Calculated properties

crystal; system; functional; remark; result
interstitial H near the Si3N4/Al0.25Ga0.75N interfaces on both polar faces; interface 2: Si3N4 on N-face Al0.25Ga0.75N(000-1), distance into amorphous Si3N4: 0.1 Å, coordination at charge +1: 1 N, at charge -1: 1 Si; DFT (r2SCAN); "one site in one model; a metastable level in HSE06; the H stays a proton, with its electrons on the stack's own atoms; the same calculation in HSE06 missed its lab check"; thermodynamic charge-state transition energy (0/-1) from the valence band top of Al0.25Ga0.75N 2.11 eV
substitutional N on the O site near the interface of Al2O3 on Al0.25Ga0.75N(0001); amorphous Al2O3 side of interface 1, 0.7 Å in, Al0.25Ga0.75N Ga face (0001), bonded to 2 Al + 1 Ga; hybrid DFT (HSE06); "one site in one model; the glass itself may hold the carrier; this method missed its lab check"; "thermodynamic charge-state transition energy (+2/+1) from the valence band top of Al0.25Ga0.75N 0.58 eV; E_CBM(Al0.25Ga0.75N) − ε(+2/+1) 3.13 eV; defect level (+2/+1) above EV of a-Al2O3 0.87 eV; thermodynamic transition level (+2/+1), energy below the conduction band minimum of amorphous Al2O3 4.57 eV"
interstitial H near the SiO2/Al0.25Ga0.75N interfaces on both polar faces; 0.0 Å into the amorphous SiO2 from interface 2, the N face, (000-1), of Al0.25Ga0.75N against SiO2, bonded to 1 O at charge +1, bonded to 1 N at charge -1; DFT (r2SCAN); "one site in one model; the H stays a proton, with its electrons on the stack's own atoms; its depth differs with its charge; the same calculation in HSE06 missed its lab check"; thermodynamic charge-state transition energy (+1/-1) from the valence band top of Al0.25Ga0.75N 2.49 eV